Calculated properties

Calculations on SnMg3STe2Se (space group Cm) with HSE06 yield a median optical transition energy of 4.527 eV and a mixing enthalpy with respect to Cm Mg3SnSSe3 and Cm Mg3SnSTe3 of 16.86 meV/atom. With r2SCAN, we obtain for the Sr-Al compound Sr5Al6 (space group P-6m2) a D(E) averaged from about 0.4 eV below to about 0.4 eV above EF of 0.568 states/eV per atom. With vdW-DF3-opt1, we obtain for the (100) surface of Mg-Zr compound MgZr (space group P4/nmm) (9.2 Å thin film) (remark: doubtful: it includes the strain energy of another functional's geometry) a surface energy per unit area of 1.46 J m⁻². With GFN1-xTB (tight binding), we obtain for Al4InP4Sb (space group Imm2) a volume of 23.2 Å^3/atom. Calculations on the (11-20) surface of Ir-Co compound IrCo3 (space group P-6m2) (3.9 Å thin film) with r2SCAN yield a total magnetic moment per atom of 1.54 Bohr magnetons per atom. With r2SCAN, we obtain for the (100) surface of yttrium copper arsenide YCu4As2 (space group P4_2/mnm) (3.7 Å thin film) an electron work function of 4.21 eV. With r2SCAN+rVV10, we obtain for neutral platinum on the cobalt site (Pt_Co) in Zr-Co-Pt compound ZrCoPt2 (space group I4/mmm) (36 atoms per supercell) a D(E) averaged from about 0.4 eV below to about 0.4 eV above EF of 0.465 states/eV per atom, a spin polarization P close to the Fermi level of -27.33 %, a net μ_spin per cell of 14.29 μ_B and a largest single-site spin moment (m_max) of 1.938 μ_B. With vdW-DF-cx, we obtain for the (11-20) surface of ScZr2Rh4Zn (space group R-3m) (11.2 Å film) (remark: doubtful: it includes the strain energy of another functional's geometry) a surface energy per unit area of 2.09 J m⁻². With PBEsol, we obtain for the (001) surface of zirconium nickel germanide ZrNi2Ge3 (space group I4/mmm) (11.9 Å thin film) an electron work function of 5.18 eV. Calculations on neutral silver on the gold site (Ag_Au) (5-fold site) in La-Au-Ag-Al compound La2Au3AgAl4 (space group P-4m2) (30 atoms per supercell) with r2SCAN yield a D(E) averaged from about 0.4 eV below to about 0.4 eV above EF of 0.503 states/eV per atom. Calculations on the calcium lead titanium oxide CaPbTi2O6 (space group Amm2) with HSE06 yield a calculated widest band gap in the vicinity of the Fermi level of 3.860 eV and a calculated electronic gap between occupied and empty levels of 3.860 eV. With r2SCAN+D3(BJ), we obtain for an antimony-for-sulfur substitution (Sb_S) (site 2 of 2) in scandium sulfide Sc2S3 (space group Fddd) (1 of 24 replaced) a substitutional energy of 3.95 eV.